Simulation summary

RPBE gives lithium tantalate (R3c) (LiNbO3 structure, sheared on the (11-20) plane in the [1-100] direction, all other stresses zero) a shear force per unit deformed area at 14% shear strain of 6.83 GPa.

RPBE//rev-vdW-DF2 gives the elementary step SiICH3* + * → CH3* + SiI* on tetragonal MoSi2(112) with Si termination (remark: not checked against measurements; the surface itself rearranges) a reaction energy at infinite separation of the adsorbed species of -0.29 eV.

rev-vdW-DF2//r²SCAN+rVV10 predicts that α-Al2O3(0001) bearing 15.3 bridging OH groups per nm², after uptake of 2.9 HF per nm² (1.37 nm² supercell) (remark: a rebuilt layer, which a real surface needn't reach) has a vacuum-level shift ΔE_vac from the unmodified surface, with the slab-interior potential as reference of 0.86 eV.

r²SCAN+rVV10 predicts that a free-standing (101) slab of tetragonal (P42/nmc) ZrO2 with 6 cation layers (bare slab with 2 Al replacing Zr in the second cation layer and 1 oxygen vacancy per 45 Å² in-plane cell, indices in the 3.6 × 3.6 × 5.2 Å basis) (remark: not checked against measurements) has a solution energy relative to corundum and monoclinic ZrO2 of 0.789 eV per Al and a change in the vacuum level difference across the slab relative to the undoped slab (surface closer to the dopants minus surface farther away) of -0.77 eV.

PBEsol predicts that Mg-doped rutile TiO2 with 1 Mg replacing Ti and 1 O vacancy per 8 formula units (most stable configuration considered, (110) epilayer with +2% biaxial strain, P1 symmetry, undistorted rutile axes ordered so that a ≤ b) (remark: not checked against measurements; for one orientation of the dopants; undoped rutile TiO2 comes out much too soft; includes local shifts around the defects) has a polar displacement parallel to a averaged over titanium sites of 0.037 angstrom, a mean Ti polar displacement along the b axis of 0.051 angstrom and an average Ti polar off-centering along c of 0.066 angstrom.

r²SCAN with semicore states gives an In atom (bonded to 6 O at 2.08 to 2.37 Å) in amorphous phase of In-Ga-Zn-O with 2:3:1 cation stoichiometry (no defects, quench #2) (remark: such values missed their lab check, which had only other elements; a learned potential made the glass) a ¹¹⁵In quadrupole coupling C_Q (eQV_zz/h) of 204 MHz.

LAK on r²SCAN geometries predicts that a Ga atom (bonded to 4 O; 3.82 Å from the defect) at an O vacancy holding one H (charge +1; as H on metal; the missing O was bonded to 3 In and 1 Ga; nearest metals In at 2.1 Å, In at 2.2 Å, Ga at 2.3 Å, In at 2.3 Å and Ga at 3.3 Å) in amorphous InGaZnO4 (remark: such values missed their lab check; a learned potential made the glass) has a gallium-71 quadrupolar coupling C_Q of 24.9 MHz.

PBE0-D3(BJ)//ωB97X-D3(BJ) predicts that electron-impact ion-pair formation from gas-phase AsHF2 giving AsF2⁺ and H⁻ (remark: not checked against measurements) has a reaction threshold energy from thermochemistry at 0 K of 11.31 eV.

transition-state theory on optB88-vdW//r²SCAN+rVV10 gives the reaction [C2H3O2]* + Ru(EtCp)(NC4H4) → EtCp* + [C2H3O2]Ru(NC4H4)* (Ru(EtCp)(NC4H4) = (ethylcyclopentadienyl)(pyrrolyl)ruthenium) at a full inhibitor layer of acetic acid (bound by AcOH → C2H3O2* + ½ H2; 7.6 per nm²), less one molecule per cell, on clean Ru(0001) surface (1.57 nm² supercell, gas pressure 10 Pa) (remark: not checked against measurements; from a constrained structure, not a true saddle; the final products' energy is unknown; with estimated vibrations) a log10(net TOF / s⁻¹) at 150 °C, without competing reactions of -51.7, a log10(net TOF / s⁻¹) at 250 °C, without competing reactions of -42.0 and a log10(net TOF / s⁻¹) at 350 °C, without competing reactions of -35.5.

r2SCAN gives substitutional Cu on the Si site (Cu(Si)) in alpha-quartz silicon dioxide (spin-polarized, total moment 3 μB at charge state 0 and 2 μB at charge state -1) (remark: this method missed its lab check) a (0/-1) acceptor level above the valence band of 1.64 eV and a (0/-1) acceptor level below the conduction band of 4.97 eV.

RPBE//rev-vdW-DF2 gives MoO2Br* → MoOBr* + O* on Mo(111) (remark: this method puts whole depositions too far uphill) a reaction energy at infinite separation of the adsorbed species of 0.41 eV.

r2SCAN gives a C–O defect pair (C(Si)–O(i)) in 4H-silicon carbide (4H polytype, charge 0, C1 symmetry, atom: the defect's C, with 4 C as neighbours) a maximum eigenvalue of the atom's 3×3 on-site Hessian block (all other atoms frozen) of 32.0 eV/Å², a second-largest eigenvalue of the single-atom Hessian (all other atoms frozen) of 22.2 eV/Å² and a smallest eigenvalue of the on-site force-constant matrix with all other atoms held fixed of 19.9 eV/Å².

HSE06 gives an N DB with three Ga back bonds near the SiO2/GaN interfaces on the polar faces (1.0 Å into the GaN from interface 2, the N face, (000-1), of GaN against SiO2, total charge 0, reaction: N• + H2 → N-H + H) (remark: one path at one site in one model; the products have a lower arrangement; not checked against measurements) a final-state energy relative to the isolated neutral dangling bond and gas-phase H2 of 0.16 eV.

transition-state theory with Eckart tunneling on PBE0-D3(BJ)//ωB97X-D3(BJ) predicts that the gas-phase oxidative addition Pt(acac)2 + HCl → PtH(acac)2Cl (acac: acetylacetonate) (remark: the same calculation in ωB97M-V missed its lab check on rates; a far lower saddle may exist; may be far slower at low pressure) has a log₁₀[k∞(100 °C)/(cm³ molec⁻¹ s⁻¹)] of -50.5, a log₁₀[k∞(200 °C)/(cm³ molec⁻¹ s⁻¹)] of -42.5, a log₁₀[k∞(300 °C)/(cm³ molec⁻¹ s⁻¹)] of -37.3 and a log₁₀[k∞(400 °C)/(cm³ molec⁻¹ s⁻¹)] of -33.6.

binary-encounter-Bethe (BEB) theory on Hartree-Fock orbitals with an ωB97M-V threshold gives gaseous RhMe(CO)2 (name: dicarbonyl(methyl)rhodium) (remark: not checked against measurements; Hartree-Fock's electronic state may differ from DFT's) a σ_max (total electron-impact ionization) of 13.7 Å² and an E(σ_max) for electron-impact ionization of 86 eV.

HSE06 on r²SCAN geometries (VASP) predicts that carbon on a gallium site at an antiphase domain boundary lying on (110) in gallium(III) arsenide (F-43m) (slid along the fault plane from the ideal geometry, net charge +1, vs. the equivalent bulk site) (remark: not checked against measurements; the reference site may not be converged) has an E_seg (0.9 Å from the fault midplane, coordinated by 1 Ga + 3 As) of -0.822 eV and a site energy at 3.0 Å from the fault center with 4 As neighbors of 0.101 eV.

PBEsol on r²SCAN geometries gives an additional iridium atom in the amorphous Ti38B25N37 matrix (relaxed from the largest voids, site-averaged) (remark: the same calculation in r2SCAN missed its lab check; a learned potential made the glass; other atoms move most in some hops; the glass settled further at some sites; single hops understate the barrier to diffusion) a minimum single-hop barrier of 1.87 eV and a solution energy at the transition state of the lowest-barrier hop (bulk Ir reference) of 1.64 eV.

HSE06 on r²SCAN geometries gives an O atom (bonded to 1 Ga and 2 Zn; 3.60 Å from the defect) at an O vacancy holding one H (charge -1; as H on metal; the missing O was bonded to 2 Ga and 2 Zn; nearest metals Ga at 1.8 Å, Zn at 2.6 Å, Zn at 2.8 Å, Zn at 3.3 Å and Zn at 3.4 Å) in amorphous gallium zinc oxide with an atomic Ga:Zn ratio of 1:2 (remark: such values missed their lab check; a learned potential made the glass; metals trap two of the electrons, and in HSE06 such forms are almost never as stable as charge +1; includes a lasting rearrangement of the glass) a ¹⁷O quadrupolar coupling constant C_Q of 5.73 MHz.

binary-encounter-Bethe (BEB) theory on Hartree-Fock orbitals with an ωB97M-V threshold predicts that gaseous IrOF2 (name: difluorooxoiridium) (remark: not checked against measurements; Hartree-Fock's electronic state may differ from DFT's) has a total cross section for ionization by electron impact at 12 eV of 0.0465 Å², a total cross section for ionization by electron impact at 15 eV of 0.319 Å², a total cross section for ionization by electron impact at 20 eV of 1.24 Å², a total cross section for ionization by electron impact at 30 eV of 3.57 Å², a total cross section for ionization by electron impact at 50 eV of 5.98 Å² and a total cross section for ionization by electron impact at 70 eV of 6.94 Å².

rev-vdW-DF2//r²SCAN+rVV10 predicts that the reaction Zr* + 4 F* + 2 Si(CH3)3(OCH3)(g) → Zr vacancy + ZrF2(OCH3)2(g) + 2 SiF(CH3)3(g) at a top Zr atom (originally bonded to 6 F) on ZrF4 (β polymorph), (-111) surface (1.80 nm² supercell) (remark: r2SCAN+rVV10 missed its lab check on which materials etch) has a total reaction energy per atom removed of 1.79 eV.

PBEsol predicts that a single Al adatom on Al(111) under 3% of biaxial compression (remark: not checked against measurements) has an Ed (hopping, easiest direction) of 0.015 eV.

r2SCAN predicts that an In atom (with a share of the trapped electrons; neighbours O at 2.10, 2.19, 2.20 and 2.37 Å; nearest metal In at 2.96 Å; 2.75 Å from the defect) at interstitial H (charge -1; as a hydroxyl; nearest metals In at 2.7 Å, In at 2.8 Å, In at 2.8 Å, Ga at 2.9 Å and Zn at 3.3 Å) in amorphous phase of In-Ga-Zn-O with 3:1:2 cation stoichiometry (remark: such values missed their lab check, which had only other elements; a learned potential made the glass; it may ionize in a larger cell; metals trap two of the electrons, and in HSE06 such forms are almost never as stable as charge +1) has a ¹¹⁵In quadrupole coupling C_Q (eQV_zz/h) of 250 MHz and a quadrupolar asymmetry of 0.56.

HSE06 gives Ca-Hf co-doped wurtzite AlN with 16.7% Ca and 16.7% Hf on the cation sites (cell and ions relaxed to zero stress, single Al32Ca8Hf8N48 SQS cell) (remark: the same calculation in r2SCAN+rVV10 missed its lab check) a basal-plane high-frequency permittivity ε∞,11, 3 ∥ c of 4.72 and a high-frequency dielectric constant parallel to the c axis of 4.89.

r²SCAN+rVV10 gives acetic acid adsorbed on Si(111), with one Cl on each top Si atom (coverage 0.87 per nm², intact) (remark: not checked against measurements) an electronic adsorption energy ΔE_ads, exothermic negative of -0.25 eV.

r²SCAN on rescaled PBEsol geometries predicts that a freestanding [100]-oriented nanowire, 0.86 nm in diameter, of platinum (Fm-3m) (periodic cell containing 15 atoms) has a maximum magnetic moment per atomic site of 0.34 μB, a lowest site magnetic moment (largest moment taken as positive) of 0.04 μB and a sum of local magnetic moments per 15-atom cell of 2.62 μB.

transition-state theory on HSE06-D3(BJ)//r²SCAN+rVV10 gives the reaction MoF5* + H2 → MoHF4* + HF on amorphous Si3N4 with 4.3 NH2 and 4.3 NH per nm², carrying the product of N-H* + MoF6 → N-MoF5* + HF (1.16 nm² cell, gas at 10 Pa) (remark: not checked against measurements; its edge-sharing tetrahedra may be unusually reactive; one patch of a glass that a learned potential made; the precursor's own reaction is doubtful; the slab has a lower form) an Arrhenius-form activation energy for release of the gaseous product from the surface at 250 °C of 0.58 eV and a log10 of the first-order rate constant for desorption of the gaseous product in s⁻¹ at 250 °C of 10.1.

r²SCAN with HSE06 band edges gives substitutional Ta on the Sc site (Ta(Sc)) in Al7ScN8 (Cm) (atomically ordered alloy) a q_max (stable charge states) of 2 e and a minimum stable charge q_min of -1 e.

rev-vdW-DF2 predicts that hydrogen abstraction from H2O* by acac*, yielding OH* and Hacac*, on Rh(111) (Hacac: acetylacetone (enol), acac: acetylacetonate) (remark: not checked against measurements) has a reaction energy at infinite separation of the adsorbed species of 0.08 eV.

HSE06 on r²SCAN geometries gives interstitially incorporated Co in H-containing amorphous SiOCN (11% H) (averaged over cells with only the lowest-energy site of each counted) (remark: not checked against measurements; the glass is a bond-switching model; this method may prefer other sites) a (0/-1) acceptor level above the valence band of 3.90 eV.

RPBE predicts that AsH3 adsorbate on the unpassivated Ta-terminated θ-TaN(0001) surface (coverage 1.12 per nm², reacted: split into AsH (on Ta) and 2 × H (on Ta), 2 As-H bonds opened) (remark: the surface is metastable, as it has a lower form) has a d_min(As_ads-Ta_surf) of 2.65 angstrom.

PBE0-D3(BJ)//ωB97X-D3(BJ) predicts that the gas-phase dissociative ionization e⁻ + TeMe(NCO) → Te(NCO) + CH3⁺ + 2 e⁻ (remark: not checked against measurements) has a reaction threshold energy from thermochemistry at 0 K of 12.22 eV.

rev-vdW-DF2 predicts that a layer of adsorbed C5H5 on the Al/Ni-terminated NiAl(110) slab (supercell area of 1.64 nm²) (remark: lies above a mixture of thinner and denser layers in rev-vdW-DF2) has a work function at an adsorbate density of 3.7 nm⁻² of 3.99 eV and an average Bader charge per adsorbate at a coverage of 3.7 nm⁻² of -0.64 e.